orthorhombic AlCoInMn (No. 74) by LDA (remark: doubtful: it includes the strain energy of another functional's geometry) -> ΔH_mix relative to MnCoAl2 (P4/mmm) and MnCoIn2 (P4/mmm) 108.4 meV per atom